formula & case & functional & remark & N$_{contacts}$/A for Hf(film)–Au(electrode) [per nm²] & shortest Hf(film)–Au(electrode) distance [Å] & average Hf(film)–Au(electrode) contact distance [Å] & N$_{contacts}$/A for Zr(film)–Au(electrode) [per nm²] & shortest Zr(film)–Au(electrode) distance [Å] & average Zr(film)–Au(electrode) contact distance [Å] \\
\hline
short-circuited Au(111)/Hf$_{0.5}$Zr$_{0.5}$O$_{2}$(001)/Au(111) capacitor with a polar Pca2_1 film & 8 cation planes thick, ordered alloy, fcc Au strained to fit the film, abrupt single-domain model, polarization counted from cubic fluorite, at the interface that the polarization points toward & r2SCAN+rVV10 & not checked against measurements; an electrode reconstructed & 11.4 & 2.85 & 3.26 & 11.4 & 2.93 & 3.24 \\